c-Si, complex of a Na interstitial defect and an Al substitutional, minimum-energy configuration at every charge state / r2SCAN / lowest principal value of the elastic dipole (positive if it expands the crystal) (charge 0) 11.1 eV / middle principal value of the elastic dipole (positive if it expands the crystal) (charge 0) 11.1 eV / highest principal value of the elastic dipole (positive if it expands the crystal) (charge 0) 12.3 eV
θ-NTa in P-6m2, complex of a Ta vacancy and Zn at the Ta position, at the energy minimum of the migration path / r2SCAN (remark: not checked against measurements) / lowest principal value of the elastic dipole (positive if it expands the crystal) -29.1 eV / middle principal value of the elastic dipole (positive if it expands the crystal) -2.2 eV / highest principal value of the elastic dipole (positive if it expands the crystal) -0.8 eV
periclase (MgO), Hf at the Mg position, minimum-energy configuration at every charge state / HSE06 (remark: the supercell may bias an open shell's anisotropy; not checked against measurements) / lowest principal value of the elastic dipole (positive if it expands the crystal) (charge 0) 7.3 eV / middle principal value of the elastic dipole (positive if it expands the crystal) (charge 0) 9.2 eV / highest principal value of the elastic dipole (positive if it expands the crystal) (charge 0) 13.7 eV
4H-CSi, complex of a C vacancy and B at the C position, minimum-energy configuration at every charge state / DD-r2SCAN (remark: not checked against measurements) / lowest principal value of the elastic dipole (positive if it expands the crystal) (charge +1, Fermi level at the valence band top) 4.3 eV / middle principal value of the elastic dipole (positive if it expands the crystal) (charge +1, Fermi level at the valence band top) 5.6 eV / highest principal value of the elastic dipole (positive if it expands the crystal) (charge +1, Fermi level at the valence band top) 9.1 eV
alpha-Al2O3 in R-3c, Si on Al's site next to a vacancy of Al, in the lowest form on its migration path / PBEsol (remark: not checked against measurements) / lowest principal value of the elastic dipole (positive if it expands the crystal) (charge -2, Fermi level at the valence band top) -0.5 eV / middle principal value of the elastic dipole (positive if it expands the crystal) (charge -2, Fermi level at the valence band top) 5.1 eV / highest principal value of the elastic dipole (positive if it expands the crystal) (charge -2, Fermi level at the valence band top) 6.4 eV
C54 Si<sub>2</sub>Ti in Fddd, Co at the Ti position / r2SCAN (remark: not checked against measurements) / lowest principal value of the elastic dipole (positive if it expands the crystal) -9.1 eV / middle principal value of the elastic dipole (positive if it expands the crystal) -7.4 eV / highest principal value of the elastic dipole (positive if it expands the crystal) -5.1 eV
cubic Nb in Im-3m, Zn-vacancy complex, at the energy minimum of the migration path / r2SCAN (remark: the same calculation in PBEsol missed its lab check) / lowest principal value of the elastic dipole (positive if it expands the crystal) -14.0 eV / middle principal value of the elastic dipole (positive if it expands the crystal) -14.0 eV / highest principal value of the elastic dipole (positive if it expands the crystal) -11.1 eV
beta-N<sub>4</sub>Si<sub>3</sub>, H interstitial defect, at the energy minimum of the migration path / PBEsol (remark: not checked against measurements) / lowest principal value of the elastic dipole (positive if it expands the crystal) (charge +1, Fermi level at the valence band top) 1.5 eV / middle principal value of the elastic dipole (positive if it expands the crystal) (charge +1, Fermi level at the valence band top) 3.6 eV / highest principal value of the elastic dipole (positive if it expands the crystal) (charge +1, Fermi level at the valence band top) 3.6 eV
cubic diamond (C), Os substitutional, minimum-energy configuration at every charge state / HSE06 / lowest principal value of the elastic dipole (positive if it expands the crystal) (charge +1, Fermi level at the valence band top) 37.9 eV / middle principal value of the elastic dipole (positive if it expands the crystal) (charge +1, Fermi level at the valence band top) 37.9 eV / highest principal value of the elastic dipole (positive if it expands the crystal) (charge +1, Fermi level at the valence band top) 44.6 eV
fluorite-type CoSi<sub>2</sub> in Fm-3m, complex of a Co vacancy and Ru at the Co position, at the energy minimum of the migration path / PBEsol (remark: a rival form or path lies close; not checked against measurements) / lowest principal value of the elastic dipole (positive if it expands the crystal) -2.0 eV / middle principal value of the elastic dipole (positive if it expands the crystal) 2.1 eV / highest principal value of the elastic dipole (positive if it expands the crystal) 3.6 eV
monoclinic HfO<sub>4</sub>Zr in Pc, W interstitial defect, ordered alloy, lowest-energy configuration along the migration path / r2SCAN (remark: a rival form or path lies close; not checked against measurements) / lowest principal value of the elastic dipole (positive if it expands the crystal) (charge +2, Fermi level at the valence band top) 15.0 eV / middle principal value of the elastic dipole (positive if it expands the crystal) (charge +2, Fermi level at the valence band top) 23.8 eV / highest principal value of the elastic dipole (positive if it expands the crystal) (charge +2, Fermi level at the valence band top) 28.6 eV
rutile SnO2 in P42/mnm, N on O's site next to interstitial H, in its lowest form at each charge / HSE06 (remark: not checked against measurements) / lowest principal value of the elastic dipole (positive if it expands the crystal) (charge 0) 2.9 eV / middle principal value of the elastic dipole (positive if it expands the crystal) (charge 0) 4.1 eV / highest principal value of the elastic dipole (positive if it expands the crystal) (charge 0) 6.5 eV